{"compound": "surface obtained by adding 7.6 N atoms per nm² to bare Mo(100)", "system": "recoil ejection of Mo from the surface, kick along the outward normal to the Mo atom, which has 9 Mo-Mo and 4 Mo-N bonds to the surface and lies 0.35 Å below the highest atom, 0.79 nm² cell at 0 K", "method": "r2SCAN molecular dynamics", "remark": "not checked against measurements", "estimated final outward KE of ejected Mo following a recoil of 7.991 eV [eV]": 0.43, "estimated final outward KE of ejected Mo following a recoil of 10.84 eV [eV]": 3.45}